formula & symmetry & case & theory & remark & result \\
\hline
F-43m InSb containing 4.5×10²⁰ cm⁻³ of Zn_In defects (3.12% of In sites) & - & periodic dopant array, charge state q = 0, cell fixed to the undoped r2SCAN+rVV10 lattice, no SOC & TASK on r²SCAN geometries & the same calculation in HSE06 missed its lab check & theoretical change in the band gap on doping (between the host-like band edges) 0.004 eV \\
HfZrO4 & Pc & W on Hf's site next to interstitial H, polar orthorhombic phase, Hf and Zr in alternate (001) planes, charge -1, spin 1, about C1 symmetry, nucleus: Zr with 7 O at 2.04 to 2.26 Å, 3.41 Å from the atom with the most spin & PBEsol on HSE06 geometries & not checked against measurements & quadrupole coupling eQVzz/h of ⁹¹Zr 22.5 MHz \\